Crystal & Symmetry & Case & Functional & Remark & Result \\
\hline
SnPt$_{2}$Co & P4/mmm, tetragonal & - & HSE06 & not the ground state; doubtful: the run may have ended in a false, metastable or unconverged electronic or spin state & density of states within about 0.2 eV of the Fermi level 0.226 states/eV per atom; spin polarisation near the Fermi level 12.51 %; largest spin moment on one atom 1.965 μB \\
Au$_{2}$V$_{3}$ & I4/mmm, tetragonal & - & rev-vdW-DF2 & - & density of states within about 0.2 eV of the Fermi level 0.782 states/eV per atom \\
TiSe & P63/mmc & +0.5% uniaxial strain along [0001] & LDA & - & density of states within about 0.2 eV of the Fermi level 0.576 states/eV per atom; mean Fermi velocity 2.497 10⁵ m/s; energy relative to the unstrained cell 0.026 meV/atom; uniaxial stress, positive in tension 1.075 GPa \\
TiRhCuGa & F-43m & - & r2SCAN+rVV10 & - & density of states within about 0.2 eV of the Fermi level 0.748 states/eV per atom; mean Fermi velocity 3.059 10⁵ m/s \\
AuZrSrLi & F-43m, cubic & - & MS2 & - & density of states within about 0.2 eV of the Fermi level 0.874 states/eV per atom; mean Fermi velocity 2.355 10⁵ m/s \\
MgScTiCSn & Pmmm, orthorhombic & +2.25% axial strain along [010] at fixed cross-section & HSE06 & - & density of states within about 0.2 eV of the Fermi level 0.396 states/eV per atom; energy relative to the unstrained cell 5.019 meV/atom; uniaxial stress, positive in tension 4.161 GPa \\
Ta$_{2}$Hf$_{3}$Sc & P-62m, hexagonal & - & HSE06 & - & density of states within about 0.2 eV of the Fermi level 0.833 states/eV per atom \\
Al$_{2}$CuTi & R3m, rhombohedral & - & HSE06 & - & density of states within about 0.2 eV of the Fermi level 0.312 states/eV per atom \\
ZnRh$_{2}$Ir & I4/mmm, tetragonal & - & r2SCAN & - & density of states within about 0.2 eV of the Fermi level 0.662 states/eV per atom; mean Fermi velocity 3.906 10⁵ m/s; Drude plasma energy (mean over directions) 4.831 eV; Drude plasma energy (in the basal plane) 5.197 eV; Drude plasma energy (along c) 4.000 eV; resistivity times mean free path, ρλ (mean over directions) 10.39 10⁻¹⁶ Ω m² \\
MoTiSSe$_{3}$ & P3m1, trigonal & -0.8% equibiaxial strain in (0001) & HSE06+D3(BJ) & - & density of states within about 0.2 eV of the Fermi level 0.132 states/eV per atom; energy relative to the unstrained cell 1.745 meV/atom; mean in-plane stress, positive in tension -1.899 GPa \\
Mo$_{4}$TaW & Cmmm, orthorhombic & - & HSE06 & - & density of states within about 0.2 eV of the Fermi level 0.379 states/eV per atom \\
Al$_{5}$PtTaTi & Pmm2, orthorhombic & - & WC & - & density of states within about 0.2 eV of the Fermi level 0.497 states/eV per atom \\
AlSc$_{4}$Mg$_{3}$ & P4/mmm, tetragonal & - & HISS & - & density of states within about 0.2 eV of the Fermi level 0.533 states/eV per atom \\
Hf$_{4}$AsGeN$_{2}$ & P-6m2, hexagonal & - & r2SCAN & - & density of states within about 0.2 eV of the Fermi level 0.269 states/eV per atom \\
tetragonal yttrium dicarbide & I4/mmm, tetragonal & uniaxially strained by -1% along [110] & LDA+SOC & - & density of states within about 0.2 eV of the Fermi level 0.263 states/eV per atom; mean Fermi velocity 9.106 10⁵ m/s \\
NiFe$_{5}$ & P4/mmm, tetragonal & - & r2SCAN-L & not the ground state & density of states within about 0.2 eV of the Fermi level 0.769 states/eV per atom; spin polarisation near the Fermi level -48.68 %; largest spin moment on one atom 2.661 μB \\
Ir2InGa & P4/mmm & - & HSE06 & - & density of states within about 0.2 eV of the Fermi level 0.257 states/eV per atom; mean Fermi velocity 9.031 10⁵ m/s \\
Bi$_{2}$Cr$_{3}$ & R-3m, rhombohedral & - & HSE06 & - & density of states within about 0.2 eV of the Fermi level 0.535 states/eV per atom \\
W$_{3}$Te & Pm-3n, cubic & lattice fixed to that of Nb$_{3}$Te & LDA & - & density of states within about 0.2 eV of the Fermi level 0.686 states/eV per atom \\
IrGe$_{2}$ & Fm-3m, cubic & lattice fixed to that of IrSn$_{2}$ & r2SCAN & - & density of states within about 0.2 eV of the Fermi level 0.474 states/eV per atom; mean Fermi velocity 6.692 10⁵ m/s; Drude plasma energy (mean over directions) 5.396 eV; resistivity times mean free path, ρλ (mean over directions) 12.98 10⁻¹⁶ Ω m² \\
P2O2S & P-3m1 & - & r2SCAN & - & density of states within about 0.2 eV of the Fermi level 0.171 states/eV per atom \\
SnNb$_{5}$ & Cmmm, orthorhombic & - & PBEsol & - & density of states within about 0.2 eV of the Fermi level 0.869 states/eV per atom; shear modulus (Hill average) 53.80 GPa; Young's modulus (Hill average) 146.4 GPa; Drude plasma energy (mean over directions) 4.036 eV; resistivity times mean free path, ρλ (mean over directions) 11.78 10⁻¹⁶ Ω m²; Poisson's ratio (Hill average) 0.360 \\
ScZr3C & Pm-3m & - & PBEsol & - & density of states within about 0.2 eV of the Fermi level 0.976 states/eV per atom; shear modulus (Hill average) 65.03 GPa; Young's modulus (Hill average) 166.2 GPa; elastic constant C11 220.0 GPa; elastic constant C12 77.30 GPa; elastic constant C44 61.11 GPa \\
AlCuBaSi$_{2}$ & I-4m2, tetragonal & uniaxially strained by +0.8% along [001] & LDA & - & density of states within about 0.2 eV of the Fermi level 0.247 states/eV per atom; energy relative to the unstrained cell 0.533 meV/atom; uniaxial stress, positive in tension 0.792 GPa \\